Calculated properties

Crystal & Case & Functional & Remark & Activation energy for long-range migration out of the deepest trap site, charge +1 [eV] \\
\hline
hydrogen interstitial (H_i) in amorphous InGaZnO$_{4}$ & 168-atom supercell, sample 6 & HSE06 hybrid DFT & a learned potential made the glass; the activation energy is too high, to judge by measurements & 1.39 \\